{"compound": "m-HfO2(001) on a-SiO2", "system": "Hf atom (bonded to 8 O at 2.02 to 2.52 Å; 2.3 Å from the defect's centre; 1.1 Å into the monoclinic HfO2 from the interface) at an O vacancy (charge +2; 1.8 Å into the monoclinic HfO2 from the interface) in a stack", "method": "hybrid DFT (HSE06)", "remark": "one small model of the interface; atoms move off their sites", "intrinsic-atomic-orbital (IAO) charge of Hf (ground state) [e]": 1.67}
{"compound": "orthorhombic HfO2(100)/amorphous Al2O3 stack", "system": "Hf atom (bonded to 7 O at 2.04 to 2.28 Å; 6.4 Å into the orthorhombic HfO2 from the interface) in a stack", "method": "hybrid DFT (HSE06)", "remark": "one small model of the interface", "intrinsic-atomic-orbital (IAO) charge of Hf (ground state) [e]": 1.56}